vdW-DF2 predicts that Si2H6 adsorbed on bare TiN(100) (coverage 0.86 per nm², intact) (remark: the same calculation in r2SCAN+rVV10 missed its lab check) has an E_ad (negative values indicate attraction to the surface) of -0.29 eV. rev-vdW-DF2//r²SCAN+rVV10 gives methoxo(methyl)bis(methylcyclopentadienyl)hafnium adsorbed on clean W(110) surface (simulation cell cross-section 1.13 nm²) (remark: this method missed its lab check on desorption; crowded by its periodic images; the adsorbed molecule has a nearly broken bond) an energy change on adsorption of the intact molecule (negative if bound) of -2.56 eV. HSE06 (relaxed in HSE06) gives O interstitial in an amorphous In-Ga mixed oxide (In:Ga = 1:1 by moles of metal) (site whose q = 0 relaxed structure is a peroxide, cation distances 1.93 Å (Ga) and 1.94 Å (Ga) for one O, 1.98 Å (Ga) and 2.15 Å (In) for the other) (remark: a learned potential made the glass; not checked against measurements, and a related check on crystals missed; the RPA puts such levels lower in energy; one site in one model; includes a lasting rearrangement of the glass) an E_CBM - E(0/2-) of 1.36 eV. r²SCAN with HSE06 band edges predicts that interstitial C in macedonite (lead titanate) (remark: a lower state may be missing; such peaks were too low in GaN) has a PL peak position for radiative hole capture by the 0 charge state of 0.81 eV. r²SCAN-D4//ωB97X-D3(BJ) predicts that the gas-phase electron-impact dissociative ionization e + WH2F4 → WHF4⁺ + H + 2e (remark: not checked against measurements) has a thermochemical threshold at 0 K of 10.93 eV. B2GP-PLYP-D3(BJ)//ωB97X-D3(BJ) predicts that the gas-phase dissociative ionization e⁻ + Mo(EtCp)(NO) → Mo(NO) + EtCp⁺ + 2 e⁻ (remark: not checked against measurements; a ground state's spin is unsure; spin-contaminated) has a thermochemical threshold at 0 K of 11.66 eV. r²SCAN with a full core hole predicts that an O atom (neighbours Ga at 1.82 Å (which has 4 O), Zn at 1.92 Å (4 O), Zn at 1.95 Å (3 O); 3.47 Å from the defect) at an O vacancy (charge 0; the missing O was bonded to 2 In and 2 Zn; nearest metals Zn at 1.7 Å, In at 2.2 Å, In at 2.6 Å, Zn at 3.0 Å and Ga at 3.1 Å) in amorphous In-Ga-Zn oxide (In:Ga:Zn = 1:1:2) (remark: such values missed their lab check; a learned potential made the glass) has a defect-induced shift of the same atom's O K-edge onset of -0.25 eV and an O K-edge XANES centroid shift (same atom, with defect minus without) of 0.67 eV. LAK on r²SCAN geometries gives a Zn atom (bonded to 4 O; 3.51 Å from the defect) at an O vacancy (charge 0; the missing O was bonded to 2 In and 2 Zn; nearest metals Zn at 1.7 Å, In at 1.8 Å, In at 2.1 Å, Zn at 2.9 Å and Zn at 3.5 Å) in indium zinc oxide (amorphous, 1 In per 2 Zn) (remark: such values missed their lab check; a learned potential made the glass; it may ionize in a larger cell) a ⁶⁷Zn quadrupole coupling C_Q (eQV_zz/h) of -12.8 MHz. r²SCAN-D4//ωB97X-D3(BJ) predicts that the removal of one fluorine atom from an isolated RuF(CO) molecule to leave Ru(CO) (remark: not checked against measurements) has a bond strength (BDE, 0 K) of 4.42 eV. rev-vdW-DF2 with spin-orbit coupling predicts that a 3-layer stack of GaSe in AbbA BccB AbbA stacking (sites lettered from the bottom, anions in capitals) (remark: not checked against measurements) has a CBM weight on layer 2 from the bottom of 38 % and a CBM weight on layer 3 from the bottom of 31 %. HSE06 hybrid DFT predicts that a N-site vacancy next to a P atom occupying a Si lattice site in β-silicon nitride (-1 charge state, spin-1/2, at the N site with 3 Si neighbors at an average distance of 1.74 Å, near-C1 symmetry) (remark: this charge is never the stable one) has a total nitrogen spin population of 0.29 electrons, a total phosphorus spin population of 0.22 electrons and a total silicon spin population of 0.49 electrons. RPBE predicts that the Mg-doped (10-12)[1-210] symmetric tilt grain boundary in hcp Ru (solute coverage of 1.46 nm⁻²) (remark: the same calculation in r2SCAN missed its lab check) has a min. E_seg, E(most stable segregation site) − E(most stable site in bulk Ru) of -0.58 eV. PBEsol on r²SCAN+rVV10 geometries predicts that Sr-site-substituted SrTiO3 in the perovskite structure (3 Ba per 4 f.u.) (lowest arrangement found, (001) film clamped to the lattice of SrVO3, space group P4mm, pseudocubic axes a ≤ b) (remark: not checked against measurements; functionals give different forms of the perovskite cell; for one orientation of the dopants) has a mean Born effective charge Z*_aa of Ba of 2.76 e, a mean Born effective charge Z*_bb of Ba of 2.76 e, a ⟨Z*_cc⟩ of Ba of 2.94 e, a mean Born effective charge Z*_aa of Sr of 2.55 e, a mean Born effective charge Z*_bb of Sr of 2.55 e and a ⟨Z*_cc⟩ of Sr of 2.74 e. PBEsol on r²SCAN geometries predicts that an extra Sb atom in amorphous InGaZnO4 (charge +5, Fermi level at mid-gap, mean over cells' lowest sites) (remark: not checked against measurements; a learned potential made the glass) has an E_sol (ref. bulk Sb) of -2.15 eV and an E_sol vs. isolated Sb atom of -5.25 eV. DFT (PBEsol) gives tetragonal Hf0.5Zr0.5O2 (P42/nmc) whose cation sites are 12.5% Al and 6.25% Si and whose O sites are 3.12% vacant for charge compensation (zero external stress, random alloy modelled by one Hf13Zr13Al4Si2O62 SQS) (remark: not checked against measurements; the tetragonal cell is distorted, and is tetragonal only on average) a smallest of the three pseudocubic lattice parameters of 4.998 Å, an intermediate pseudocubic lattice constant of 5.040 Å and a longest edge of the pseudocubic cell of 5.186 Å. r²SCAN ΔSCF on r²SCAN+rVV10 geometries gives a C atom (in C5H2F6O2; bonded to 2 C and O) of reacted hexafluoroacetylacetone (enol) (inserted into a surface Si-Si bond) on Si(100)-(2×1), with one OH and one H on each dimer, and every OH on the same side of the row (coverage 0.85 per nm²) (remark: not checked against measurements; other products may be lower) an initial-state part of the C 1s shift (relative to C bonded to O and 2 C in gaseous Hhfac, 1.23, 1.43 and 1.54 Å from its heavy neighbours) of -1.37 eV. r2SCAN meta-GGA predicts that an O atom (bonded to 2 In and 1 Zn at 1.94 to 2.13 Å) in amorphous InGaZnO4 (undefected host, quenched structure no. 2) (remark: such values missed their lab check; a learned potential made the glass) has a ¹⁷O quadrupolar coupling constant C_Q of 5.38 MHz and a η_Q of 0.74. ωB97M-V//ωB97X-D3(BJ) gives gas-phase elimination of atomic fluorine from OsOF2⁺ yielding OsOF⁺ (remark: not checked against measurements; a ground state's spin is unsure; spin-contaminated) a fragmentation energy at 0 K of 4.39 eV. r2SCAN meta-GGA gives a vacancy of O next to interstitial H in monoclinic ZrO2 [P21/c] (charge -1, at a 4-fold site of O, C1 symmetry) (remark: the structure may be metastable in r2SCAN) a minimum H-Zr bond distance at the defect in the 72-site cell with one k-point of 1.990 Å and a net μ_spin of 0 μB. r²SCAN+rVV10 predicts that atomic H adsorbed on GaAs(110), with one OH on each top Ga and one H on each top As (0.74 adsorbates per nm²) (remark: the surface is metastable, as it has a lower form; at best metastable, as a reacted form is lower in r2SCAN+rVV10; a bond of the surface opens) has a shortest interfacial H-As bond, adsorbate H to substrate As of 1.50 Å. rev-vdW-DF2 predicts that phenol adsorbed on bare cubic TaN(100), distorted (coverage 0.65 per nm², intact) (remark: the same calculation in r2SCAN+rVV10 missed its lab check; the thin slab distorts; the surface is metastable, as it has a lower form) has an E_ad (negative values indicate attraction to the surface) of -1.93 eV. DFT (PBEsol) predicts that randomly placed interstitial H atoms in Rh [Fm-3m] (12.0 per 100 lattice sites) has an atomic RMSD from ideal lattice sites of 0.04 Å, a largest principal strain against the perfect crystal at equal volume (in any cell, uncertain by up to 2 points) of 0.1 % and an average number of rhodium atoms coordinating an interstitial of 6. scalar-relativistic r²SCAN predicts that an isolated pair of neutral Si and Ru atoms (lowest electronic state found, the interaction energy over the bare nuclei's repulsion) (remark: not checked against measurements) has a screening function φ(0.2 Å) of 0.251, a screening function φ(0.25 Å) of 0.192, a screening function φ(0.3 Å) of 0.151, a screening function φ(0.35 Å) of 0.122, a screening function φ(0.4 Å) of 0.100 and a screening function φ(0.45 Å) of 0.0806. r2SCAN meta-GGA gives C on As's site next to interstitial H in cubic BAs [F-43m] (in its lowest form at each charge) (remark: not checked against measurements) a relaxation volume (charge state -1, electron reservoir at the VBM) of -7.2 Å3, an Ω_rel for q = -1 with E_F at the conduction-band minimum of -6.0 Å3, a dΔE_f/dε for (001) in-plane biaxial strain (positive in tension), q = -1, ε_F = 0 at the VBM of 97 meV/%, a lowest slope of formation energy vs. tensile strain among defect orientations, uniaxial stress along [110], charge -1, Fermi level at the valence band maximum of -27 meV/% and a formation energy change per unit tensile strain under [110] uniaxial stress, highest value over orientations, q = -1, E_F at the valence band maximum of 122 meV/%.